Simulation summary

the aqueous oxidation of the Ge-Ge bond of GeH3-GeH3 (a cluster model of germanium) by peracetic acid, 3 further explicit waters, etchant at 1 mol/L, one-step oxidation / ωB97M-V/SMD//B3LYP-D4 (remark: this method missed its lab check; B3LYP-D4 and ωB97M-V disagree, so the saddle may be misplaced; probably too high, as this functional overestimates saddles with a long O-O bond; ωB97M-V's barriers for Ge and SiGe are far above those from measured etch rates) / solvation part of ΔG_act (continuum model, T = 25 °C) -12.1 kJ mol⁻¹ / ΔZPE‡ at 25 °C -1.5 kJ mol⁻¹ / thermal enthalpy part of the Gibbs energy barrier at 25 °C 3.7 kJ mol⁻¹